First-principles data

formula  symmetry  case  method  remark  result
Hf$_{3}$Cu$_{2}$Zn$_{9}$  C2/m  neutral Zn on the Hf site (18-fold site), 28-atom simulation cell  r2SCAN  -  mean outward shift of the defect site's first shell of neighbours 0.003 Å; largest shift of a host atom 0.057 Å
Ta$_{2}$PdS$_{6}$  C2/m  W at the Ta position, site fraction 1/6  PET-OMAD-S (machine-learned potential)  doubtful: it includes the strain energy of another functional's geometry  substitution energy 1.4 eV
ordered ZnS$_{0.25}$Te$_{0.75}$  Amm2  neutral S vacancy defect, 32-atom supercell, referenced to the pure elements  r2SCAN  -  formation energy 3.9 eV
MgLaSn  P4/nmm  neutral interstitial C, 24-atom supercell, referenced to the pure elements  HSE06  doubtful: it includes the strain energy of another functional's geometry  formation energy 1.5 eV
SCOC  I4/mmm  Te at the Cl position, site fraction 1/10  r2SCAN+SOC  doubtful: it includes the strain energy of another functional's geometry  substitution energy 3.9 eV
Cs$_{2}$K$_{2}$CdP$_{2}$  R$\bar{3}$m  -  PBEsol  -  elastic constant C33 36.31 GPa; elastic constant C44 4.74 GPa; Poisson's ratio (Hill average) 0.312; longitudinal speed of sound in a polycrystal 2.830 km/s; transverse speed of sound in a polycrystal 1.478 km/s; elastic Debye temperature 144.6 K
MAX-phase Ti$_{2}$GaN  -  Sn at the Ga position, site fraction 1/8  r2SCAN  -  substitution energy 0.5 eV
BaHfWN$_{4}$  P2$_{1}$/m  (100) surface plane, 10.8 Å thick film  mTASK  -  electron affinity 1.5 eV
Ag$_{3}$Cu$_{2}$  P4/mmm  -  PET-OMat-S (machine-learned potential)  -  lowest optical phonon at the zone centre (negative if imaginary) 36.95 cm⁻¹
MnCuGa  P$\bar{6}$m2  (11$\bar{2}$0) surface plane, 8.1 Å thick film  AM05  -  net magnetic moment 1.1 μB/atom
Sr$_{2}$VN$_{3}$  C2/c  Ta at the vanadium position, site fraction 1/4  r2SCAN  -  lattice constant a 5.777 Å; lattice constant b 11.06 Å; lattice constant c 12.37 Å; mean distance from the doped site to its 4 nearest neighbours 1.931 Å; change in volume per atom 2.547 %
PtAu7  Fm-3m  -  optB88-vdW  -  density of states within about 0.4 eV of the Fermi level 0.290 states/eV per atom
HfSnPt$_{2}$Se$_{8}$  C2/m  neutral Se vacancy defect (site 1 of 4), 24-atom supercell, referenced to the pure elements  optB88-vdW  -  formation energy 2.1 eV
EuHgSnS$_{4}$  Ama2  neutral Sn on the Hg site, 28-atom supercell, referenced to the pure elements  SevenNet-l3i5 (machine-learned potential)  -  formation energy -0.3 eV
Ti$_{2}$Co$_{2}$Al  P4/mbm  (100) surface plane, 13.5 Å thick film  LDA  -  work function 4.0 eV
CaMg$_{2}$Rh  Pnma  (010) surface plane, 11.7 Å thick film  optPBE-vdW  doubtful: it includes the strain energy of another functional's geometry  surface energy 0.8 J/m2